PBEsol on HSE06 geometries predicts that Sr on Ga's site in wurtzite GaN (P63mc) (charge 0, spin 1/2, about Cs symmetry, nucleus: Ga with 4 N at 1.93 to 1.95 Å, 3.29 Å from the atom with the most spin) has an e²qQ/h for ⁶⁹Ga of -3.61 MHz and a spin density integrated over the atom's Voronoi cell of -0.001 electrons.
r2SCAN on HSE06 geometries predicts that the silicon-zinc pair (SiGa–ZnGa) in beta-Ga₂O₃ (charge +1, spin 1/2, on the Ga site with 4 O at a mean 1.84 Å and the Ga site with 4 O at a mean 1.84 Å, about C1 symmetry, nucleus: Ga with 4 O at 1.82 to 1.87 Å, 3.26 Å from the atom with the most spin) (remark: the sign means little, as η is near 1) has an e²qQ/h for ⁶⁹Ga of 19.0 MHz.